- OH-terminated m-HfO2(-111) (terminal OH: 2.3 nm⁻², bridging OH: 2.3 nm⁻²), N atom (in C7H11NZr; bonded to 2 C and Zr, and to Hf of the surface) of the adsorbed product of the step O-H* + O-Zr(C5H5)(NMe2)2* → (O)2Zr(C5H5)(NMe2)* + HNMe2 (earlier: ZrCp(NMe2)3 binds at O-H and loses NMe2 as HNMe2), adsorbed at an areal density of 0.76/nm²: HSE06 ΔSCF on r2SCAN+rVV10 geometries (remark: not checked against measurements; the product may have lower forms) N 1s CLS relative to gas-phase ZrCp(NMe2)3 reference (N bonded to 2 C and Zr, mean over 3 atoms) 0.29 eV
- bare W(110), N atom (in NH2; bonded to 2 H, and to 2 W of the surface) of the adsorbed product of the step NH3 → NH2* + H* (NH3 dissociates at a bond to H), coverage 0.88 per nm²: PBEsol ΔSCF on r2SCAN+rVV10 geometries (remark: not checked against measurements; the product may have lower forms) N 1s BE shift from N with 3 bonded H neighbors in NH3 vapor (WF of the adsorbate-free surface added) -2.26 eV
- Si3N4/Si(001) interface, N atom (bonded to 1 H at 1.01 Å and 2 Si at 1.72 to 1.73 Å; bonded to the added H; 0.4 Å into the amorphous Si3N4 from the interface) at interstitial H (charge 0; spin moment 1 μB; 0.3 Å into the Si from the interface) in a stack: r2SCAN ΔSCF on HSE06 geometries (remark: atoms' shifts narrowly missed their lab check; one small model of the interface; the mean of any spin-split line; the H stays a proton, with its electrons on the stack's own atoms) N 1s chemical shift relative to the same atom in the absence of the defect 0.23 eV
- bare Co(0001) surface, N atom (bonded to 2 C) of intact adsorbed 1,2,4-triazole, adsorbed at an areal density of 1.19/nm²: r2SCAN ΔSCF on r2SCAN+rVV10 geometries (remark: not checked against measurements; a charge-transfer final state, so the main line may lie higher) core-level N 1s binding-energy shift (relative to N bonded to 2 C in gaseous triazole, after adding the adsorbate-free surface's work function) -0.85 eV, final-state (screening) part of the N 1s shift (relative to N bonded to 2 C in gaseous triazole, after adding the adsorbate-free surface's work function) -2.31 eV
- O(2×2)/Ru(0001) surface with hcp-site O at 1/4 ML coverage, N atom (bonded to 2 C and Si, and to Ru of the surface; one of 2 alike) of intact adsorbed SiH2(NMe2)2, adsorbed at an areal density of 0.99/nm²: r2SCAN ΔSCF on r2SCAN+rVV10 geometries (remark: not checked against measurements; at best metastable, as a reacted form is lower; a bond of the surface opens) core-level N 1s binding-energy shift (relative to N bonded to 2 C and Si in gaseous SiH2(NMe2)2, after adding the adsorbate-free surface's work function) -0.77 eV, initial-state part of the N 1s shift (relative to N bonded to 2 C and Si in gaseous SiH2(NMe2)2, after adding the adsorbate-free surface's work function) 2.04 eV, final-state (screening) part of the N 1s shift (relative to N bonded to 2 C and Si in gaseous SiH2(NMe2)2, after adding the adsorbate-free surface's work function) -2.81 eV
- monoclinic ZrO2(001) hydroxylated to 7.5 bridged OH groups/nm², N atom (in C8H24N4Ta; bonded to 2 C and Ta, and to Zr of the surface; one of 2 alike) of the adsorbed product of the step O-H* + Ta(NMe2)5 → O-Ta(NMe2)4* + HNMe2, adsorbed at an areal density of 0.93/nm²: PBEsol ΔSCF on r2SCAN+rVV10 geometries (remark: not checked against measurements; the product may have lower forms) shift of the N 1s binding energy relative to N bonded to 2 C and Ta in gaseous Ta(NMe2)5, mean over 5 alike atoms -0.28 eV
- Si3N4 on the polar faces of GaN, N atom (bonded to 3 Si at 1.71 to 1.80 Å; 0.0 Å from the defect's centre; 3.2 Å into the amorphous Si3N4 from the interface at the Ga face (0001) of GaN) at an N dangling bond (backed by two Si) (charge -1; 3.2 Å into the amorphous Si3N4 from the interface at the Ga face (0001) of GaN) in a stack: r2SCAN ΔSCF on HSE06 geometries (remark: atoms' shifts narrowly missed their lab check; one small model of the interface; the defect has rebonded away from its first site; includes this model's interface dipole) N 1s CLS vs. the mean BE in the defect-free GaN interior -0.65 eV
- BN (F-43m), Be on B's site next to interstitial H, charge 0, atom: N with 1 H at 1.02 Å and 3 B at 1.56 to 1.57 Å, 1.0 Å from the defect: HSE06 ΔSCF on r2SCAN geometries (remark: such values missed their lab check) N 1s binding energy shift with respect to the pristine bulk 0.76 eV
- SiO2 (amorphous, 4.1 surface OH per nm²), N atom (in a molecule with no bond to the surface; bonded to 2 H and C; accepting an H bond from O, donating an H bond to O) of intact adsorbed MeNH2, adsorbed at an areal density of 0.69/nm²: r2SCAN ΔSCF on r2SCAN+rVV10 geometries (remark: not checked against measurements; one small patch, and a learned potential made the glass; the surface is metastable, as it has a lower form) core-level N 1s binding-energy shift (relative to N bonded to 2 H and C in gaseous MeNH2) 0.36 eV, initial-state part of the N 1s shift (relative to N bonded to 2 H and C in gaseous MeNH2) 1.52 eV, final-state (screening) part of the N 1s shift (relative to N bonded to 2 H and C in gaseous MeNH2) -1.16 eV
- clean (0001) surface of β-Si3N4, N atom (bonded to 2 C and Sn; N-C 1.37 to 1.46 Å, N-Sn 2.10 Å) of intact adsorbed Sn(NMe2)4, adsorbed at an areal density of 0.67/nm²: PBEsol ΔSCF on r2SCAN+rVV10 geometries (remark: not checked against measurements; the surface is metastable, as it has a lower form) nitrogen 1s binding energy minus that of nitrogen bonded to 2 carbon atoms and one tin atom in gaseous Sn(NMe2)4 1.12 eV
- 4H-carborundum, N_i–N_i, 4H polytype, charge -2, on the C site with 4 Si at 1.88 to 1.90 Å, atom: N with 1 C at 1.44 Å and 3 Si at 1.81 to 1.85 Å, part of the defect: PBEsol ΔSCF on r2SCAN geometries (remark: such values missed their lab check) N 1s core-level binding energy shift relative to substitutional N on the C site in charge state +1 -3.97 eV
- clean (100) surface of germanium with p(2×2) ordering of buckled dimers, N atom (in C9H17N2Zr; bonded to 2 C and Zr, and to Ge of the surface) of the adsorbed product of the step ZrCp(NMe2)3 → Zr(C5H5)(NMe2)2* + NMe2*, adsorbed at an areal density of 0.78/nm²: HSE06 ΔSCF on r2SCAN+rVV10 geometries (remark: not checked against measurements; the product may have lower forms) N 1s CLS relative to gas-phase ZrCp(NMe2)3 reference (N bonded to 2 C and Zr, mean over 3 atoms) 1.01 eV
- gaseous ethyldimethylamine (NEtMe2), N atom (bonded to 3 C), free molecule: all-electron r2SCAN ΔSCF on r2SCAN+rVV10 geometries XPS chemical shift of N 1s vs. N bonded to 3 H in NH3(g) -0.95 eV
- Si3N4 with an overlayer of SiO2, N atom (bonded to 3 Si at 1.68 to 1.86 Å; 2.9 Å from the defect's centre; 6.3 Å into the amorphous Si3N4 from the other interface) at an N vacancy (charge -3; 6.2 Å into the amorphous Si3N4 from the interface) in a stack: r2SCAN ΔSCF on HSE06 geometries (remark: atoms' shifts narrowly missed their lab check; one small model of the interface; not converged with the cell's size) N 1s core-level shift with respect to the mean binding energy in the interior of a-Si3N4 without the defect -2.30 eV
- Si(100)(2×1) with 0.5 ML OH and 0.5 ML H paired on each dimer, with OH confined to one side of the row, N atom (in C12H31MoN4; bonded to H, 2 C and Mo; donating an H bond to O) of reacted Mo(NtBu)2(NMe2)2 (turned into C12H31MoN4 (with H from the slab, on O)), adsorbed at an areal density of 0.42/nm²: PBEsol ΔSCF on r2SCAN+rVV10 geometries (remark: not checked against measurements; the surface is metastable, as it has a lower form; other products may be lower) core-level N 1s binding-energy shift relative to N bonded to 2 C and Mo in gaseous Mo(NtBu)2(NMe2)2 1.21 eV
- chlorinated α-Al2O3(0001) (5.1 terminal Cl/nm², 5.1 bridging OH/nm²), N atom (in C9H24HfN3; bonded to 2 C and Hf, and to Al of the surface; one of 2 alike) of the adsorbed product of the step O-H* + Hf(NEtMe)4 → O-Hf(NEtMe)3* + HNEtMe, adsorbed at an areal density of 0.73/nm²: r2SCAN ΔSCF on r2SCAN+rVV10 geometries (remark: not checked against measurements; the product may have lower forms) N 1s core-electron binding energy (CEBE) relative to that of N with 2 C and one Hf as bonded neighbors in the free TEMAH molecule 2.54 eV, initial-state component of the N 1s XPS chemical shift relative to nitrogen bonded to 2 C and Hf in gaseous tetrakis(ethylmethylamido)hafnium 3.29 eV, N 1s core-level shift (final-state part only) vs. N bonded to 2 C and Hf in gas-phase tetrakis(ethylmethylamino)hafnium -0.75 eV